r²SCAN predicts that Pt$_3$Ca [R-3m, rhombohedral] has a real relative permittivity (n² − k²) at 633 nm of -10 and an imaginary dielectric function ε$_2$(633 nm) of 23.
r²SCAN predicts that Sn$_2$TiSc$_3$C$_2$ [P3m1, trigonal] has a real relative permittivity (n² − k²) at 633 nm of -1.5 and an imaginary dielectric function ε$_2$(633 nm) of 18.
r²SCAN predicts that BiSn$_4$Pd$_3$Ba$_2$ [P-4m2, tetragonal] has a real relative permittivity (n² − k²) at 633 nm of -3.8 and an imaginary dielectric function ε$_2$(633 nm) of 15.
r²SCAN gives θ-Al$_2$Cu a real relative permittivity (n² − k²) at 633 nm of -6.8 and an imaginary dielectric function ε$_2$(633 nm) of 30.
r²SCAN predicts that GaAu$_2$Ca [P6$_3$/mmc, hexagonal] has a real relative permittivity (n² − k²) at 633 nm of -12 and an imaginary dielectric function ε$_2$(633 nm) of 7.1.
r²SCAN predicts that In$_2$AuTi$_3$ [P4/mmm, tetragonal] has a real relative permittivity (n² − k²) at 633 nm of 0.21 and an imaginary dielectric function ε$_2$(633 nm) of 16.
r²SCAN predicts that RhCa$_4$ [Pm-3m, cubic] has a real relative permittivity (n² − k²) at 633 nm of -5.0 and an imaginary dielectric function ε$_2$(633 nm) of 9.8.
r²SCAN gives YTiAl4 [F-43m] a real relative permittivity (n² − k²) at 633 nm of 3.8 and an imaginary dielectric function ε$_2$(633 nm) of 30.